## low-density a-InGaZnO4 (ρ = 5.24 g/cm³), O atom (bonded to 1 In, 1 Ga and 1 Zn at 1.82 to 2.02 Å), defect-free, quenched sample 5
LAK on r²SCAN geometries results
remark: such values missed their lab check; a learned potential made the glass
¹⁷O QCC (C_Q): 4.93 MHz